When Sr2PtCu3 (R-3m) is calculated with HSE06, the wavenumber of the lowest-lying optical phonon at the Brillouin zone centre (negative if imaginary) is 60.28 cm⁻¹. We ran PBEsol on TiNiCuAl (P6̄m2) (on the lattice of ZrNiCuAl) and found that its density of states N(E) averaged over approximately EF ± 0.2 eV is 0.703 states/eV per atom. When LaAuZnAs₂ (P3m1) is calculated with PET-OMat-S (machine-learned potential), the average volume per atom is 23.2 Å^3/atom. When GePtO₄ (I4₁md) is calculated with MS-B86bl, the average volume per atom is 10.3 Å^3/atom.